DFT results

Na2O2 (P-62m) was studied in DFT-r2SCAN (remark: signs depend on the cell's orientation), where its piezoelectric stress coefficient (e11) equals -0.17 C/m².

Within DFT-r2SCAN, AgB3O5 (Pna21) (remark: signs depend on the cell's orientation) is found to have a piezoelectric stress coefficient (e15) of 0.01 C/m², a piezoelectric stress coefficient (e24) of 0.14 C/m², a piezoelectric stress coefficient (e31) of -0.24 C/m², a piezoelectric stress coefficient (e32) of 0.52 C/m² and a piezoelectric stress coefficient (e33) of -0.25 C/m².

Within r²SCAN+rVV10 and HSE06, RbVP2S7 (#5) (remark: signs depend on the cell's orientation) is found to have a piezoelectric stress coefficient (e14) of 0.07 C/m², a piezoelectric stress coefficient (e16) of -0.42 C/m², a piezoelectric stress coefficient (e21) of 0.02 C/m², a piezoelectric stress coefficient (e22) of -0.07 C/m², a piezoelectric stress coefficient (e23) of -0.03 C/m² and a piezoelectric stress coefficient (e25) of 0.06 C/m².

Within r²SCAN+rVV10 and r²SCAN, K2Se3 (potassium selenide) (#36) (remark: signs depend on the cell's orientation) is found to have a piezoelectric stress coefficient (e15) of 0.26 C/m², a piezoelectric stress coefficient (e24) of -0.04 C/m², a piezoelectric stress coefficient (e31) of 0.34 C/m², a piezoelectric stress coefficient (e32) of 0.07 C/m² and a piezoelectric stress coefficient (e33) of 0.24 C/m².

Mn(IO3)2 (#4) was studied in r²SCAN and HSE06 (remark: signs depend on the cell's orientation), where its piezoelectric stress coefficient (e34) equals 0.81 C/m² and its piezoelectric stress coefficient (e36) equals -0.04 C/m².

Within r²SCAN and HSE06, NaNpO2(CO3) (Pmn21) (remark: signs depend on the cell's orientation) is found to have a piezoelectric stress coefficient (e15) of -0.41 C/m², a piezoelectric stress coefficient (e24) of 0.18 C/m², a piezoelectric stress coefficient (e31) of -0.06 C/m², a piezoelectric stress coefficient (e32) of 0.09 C/m² and a piezoelectric stress coefficient (e33) of -0.06 C/m².

Within DFT-r2SCAN, K5La4Si4O16F (#82) (remark: signs depend on the cell's orientation) is found to have a piezoelectric stress coefficient (e14) of 0.01 C/m², a piezoelectric stress coefficient (e15) of -0.04 C/m², a piezoelectric stress coefficient (e31) of 0.16 C/m² and a piezoelectric stress coefficient (e36) of 0.05 C/m².

La2MgO2Se2 (#115) was studied in DFT-r2SCAN (remark: signs depend on the cell's orientation), where its piezoelectric stress coefficient (e15) equals 0.30 C/m² and its piezoelectric stress coefficient (e31) equals 0.14 C/m².

P2Se2O9 (#9) was studied in DFT-r2SCAN (remark: signs depend on the cell's orientation), where its piezoelectric stress coefficient (e11) equals -0.13 C/m², its piezoelectric stress coefficient (e12) equals 0.92 C/m², its piezoelectric stress coefficient (e13) equals -0.01 C/m², its piezoelectric stress coefficient (e15) equals -0.47 C/m², its piezoelectric stress coefficient (e24) equals -0.12 C/m² and its piezoelectric stress coefficient (e26) equals -0.42 C/m².

GaAl3N4 (gallium aluminum nitride) (#31) was studied in DFT-r2SCAN (remark: signs depend on the cell's orientation), where its piezoelectric stress coefficient (e15) equals -0.32 C/m², its piezoelectric stress coefficient (e24) equals -0.32 C/m², its piezoelectric stress coefficient (e31) equals -0.53 C/m², its piezoelectric stress coefficient (e32) equals -0.54 C/m² and its piezoelectric stress coefficient (e33) equals 1.23 C/m².

ZnInGaSe2S2 (P1) was studied in DFT-r2SCAN (remark: signs depend on the cell's orientation), where its piezoelectric stress coefficient (e11) equals -0.04 C/m², its piezoelectric stress coefficient (e12) equals -0.02 C/m², its piezoelectric stress coefficient (e13) equals -0.04 C/m², its piezoelectric stress coefficient (e14) equals 0.14 C/m², its piezoelectric stress coefficient (e15) equals -0.08 C/m² and its piezoelectric stress coefficient (e16) equals 0.01 C/m².

Within r²SCAN+U and HSE06, MnTiO3-II (remark: signs depend on the cell's orientation) is found to have a piezoelectric stress coefficient (e15) of 2.24 C/m², a piezoelectric stress coefficient (e22) of 1.16 C/m², a piezoelectric stress coefficient (e31) of 1.06 C/m² and a piezoelectric stress coefficient (e33) of 3.01 C/m².

Within DFT-r2SCAN, Li2BeSiO4 (#7) (remark: signs depend on the cell's orientation) is found to have a piezoelectric stress coefficient (e31) of 0.11 C/m², a piezoelectric stress coefficient (e32) of -0.11 C/m², a piezoelectric stress coefficient (e33) of 0.00 C/m² and a piezoelectric stress coefficient (e35) of -0.21 C/m².

KNdGeS4 (#4) was studied in r²SCAN+rVV10 and r²SCAN (remark: signs depend on the cell's orientation), where its piezoelectric stress coefficient (e34) equals -0.06 C/m² and its piezoelectric stress coefficient (e36) equals 0.04 C/m².

Li(H2SeO3)(HSeO3) (Pc) was studied in DFT-r2SCAN (remark: signs depend on the cell's orientation), where its piezoelectric stress coefficient (e11) equals -0.26 C/m², its piezoelectric stress coefficient (e12) equals -0.06 C/m², its piezoelectric stress coefficient (e13) equals -0.29 C/m², its piezoelectric stress coefficient (e15) equals 0.11 C/m², its piezoelectric stress coefficient (e24) equals -0.06 C/m² and its piezoelectric stress coefficient (e26) equals 0.03 C/m².

Within r²SCAN+rVV10 and r²SCAN, Ca3GeSe4 (#25) (remark: signs depend on the cell's orientation) is found to have a piezoelectric stress coefficient (e15) of 1.52 C/m², a piezoelectric stress coefficient (e24) of 0.32 C/m², a piezoelectric stress coefficient (e31) of -0.06 C/m², a piezoelectric stress coefficient (e32) of 0.23 C/m² and a piezoelectric stress coefficient (e33) of 0.39 C/m².

Within DFT-r2SCAN, CaInAlF6 (calcium indium aluminum fluoride) (#149) (remark: signs depend on the cell's orientation) is found to have a piezoelectric stress coefficient (e14) of 0.02 C/m² and a piezoelectric stress coefficient (e22) of -0.68 C/m².

ZnAs2 (zinc arsenide) (#98) was studied in DFT-r2SCAN (remark: signs depend on the cell's orientation), where its piezoelectric stress coefficient (e14) equals -0.33 C/m².

Cu2CdSiS4 (I-42m) was studied in DFT-r2SCAN (remark: signs depend on the cell's orientation), where its piezoelectric stress coefficient (e14) equals -0.32 C/m² and its piezoelectric stress coefficient (e36) equals -0.19 C/m².

BeGeAsP (Cc) was studied in DFT-r2SCAN (remark: signs depend on the cell's orientation), where its piezoelectric stress coefficient (e31) equals 0.14 C/m², its piezoelectric stress coefficient (e32) equals -0.13 C/m², its piezoelectric stress coefficient (e33) equals 0.00 C/m² and its piezoelectric stress coefficient (e35) equals -0.01 C/m².

Within DFT-r2SCAN, Cu2ZnGeTeS3 (#8) (remark: signs depend on the cell's orientation) is found to have a piezoelectric stress coefficient (e11) of 0.04 C/m², a piezoelectric stress coefficient (e12) of -0.01 C/m², a piezoelectric stress coefficient (e13) of -0.04 C/m², a piezoelectric stress coefficient (e15) of 0.04 C/m², a piezoelectric stress coefficient (e24) of 0.04 C/m² and a piezoelectric stress coefficient (e26) of 0.00 C/m².

Within r²SCAN+U and HSE06, SrCuCoF6 (strontium copper cobalt fluoride) (#5) (remark: signs depend on the cell's orientation) is found to have a piezoelectric stress coefficient (e14) of 0.07 C/m², a piezoelectric stress coefficient (e16) of -0.17 C/m², a piezoelectric stress coefficient (e21) of -0.06 C/m², a piezoelectric stress coefficient (e22) of -0.40 C/m², a piezoelectric stress coefficient (e23) of -0.09 C/m² and a piezoelectric stress coefficient (e25) of -0.04 C/m².

Within r²SCAN+U and HSE06, betaII-Li2FeSiO4 (remark: signs depend on the cell's orientation) is found to have a piezoelectric stress coefficient (e15) of -0.24 C/m², a piezoelectric stress coefficient (e24) of -0.30 C/m², a piezoelectric stress coefficient (e31) of -0.52 C/m², a piezoelectric stress coefficient (e32) of -0.47 C/m² and a piezoelectric stress coefficient (e33) of 1.11 C/m².

Within r²SCAN+U and HSE06, Be3Mn4Ge3O12Se (P-43n) (remark: signs depend on the cell's orientation) is found to have a piezoelectric stress coefficient (e14) of 0.13 C/m².